Computed values

Crystal  Space group  System  Functional  Result
ZnGaAl  P3m1  -  linear response in r2SCAN  EPC constant λ 0.76
CoTe  P4/nmm, no. 129  double counting: fixed, bands: r2scan, kelvin: 600  r2SCAN+DMFT at 600 K with a fixed double counting  relative change in ρ at one-tenth of the assumed scattering rate 78 %
LaScP2O2N4  C2/c, no. 15  -  HSE06  atomic volume 11.7 Å^3/atom
Pt2SnS6  P-3m1, no. 164  -  r2SCAN+rVV10  theoretical energy gap 0.76 eV
TaW2O7F2  C2, no. 5  -  r2SCAN  net spin moment 0.00 μ_B/atom
chalcopyrite CuAlSe2  I-42d  -  r2SCAN+rVV10  shear elastic modulus 31 GPa; modulus of elasticity in tension 82 GPa
MgMnS2  Pmn2_1, no. 31  -  HSE06, on the structure from r2SCAN+rVV10, of the electrons alone, at long wavelengths  birefringence δ 0.024; index of refraction (n) 2.053
GaSiSe  R-3m  temperature: 300  r2SCAN+rVV10  lattice contribution to the c-axis thermal conductivity at 300 K from Boltzmann transport theory at the r2SCAN level 2.14 W m-1 K-1